First-principles data

| Crystal | Symmetry | Case | Functional | Remark | Result |
|---|---|---|---|---|---|
| Na3 Sb1 Se4 | I4̄2m | - | DSH | - | computed bandgap energy 3.57 eV |
| As2 In1 Na1 O7 | C2 | - | r2SCAN+D3(BJ) | - | electron effective mass m* 0.36 m0 |
| MoPt2 | Immm | - | WC | - | average DOS within approximately ±0.2 eV of the Fermi level 0.637 states/eV per atom; average Fermi velocity 5.138 10⁵ m/s |
| In2 N4 Sc1 Y1 | I4/mmm | at a pressure of 4 GPa | LDA | - | atomic volume 12.3 Å³/atom |
| Au2 Pt3 | P3̄m1 | - | HISS | - | average DOS within approximately ±0.2 eV of the Fermi level 0.615 states/eV per atom |
| MgSc2HfN4 | P2/m | - | MS0 | - | ΔEf -1.79 eV per atom |
| Al1 Cd1 N3 Si1 | P2₁ | under biaxial strain of +1.5% in the (100) plane | HSE06+BSE | - | n(589 nm) with excitonic effects 2.306 |
| Mo3 Nb1 Zr2 | R3̄m | - | r2SCAN | - | resistivity ρ at 300 K 16.4 μΩ-cm |
| Rb2ScInBr6 | R-3 | - | PBEsol | doubtful | electron effective mass m* 0.99 m0 |
| Mg2 Se3 Te1 Zn2 | C2 | - | HSE06 | - | electron effective mass m* 0.17 m0 |
| Cu3 Ir1 | I4/mmm | - | r2SCAN | - | atomic volume 12.3 Å³/atom |
| Cd2 Mg2 S1 Te5 Zn2 | C2 | - | PBEsol | doubtful | relative permittivity εr (electronic contribution, averaged over directions) 7.497; directionally averaged long-wavelength refractive index 2.738 |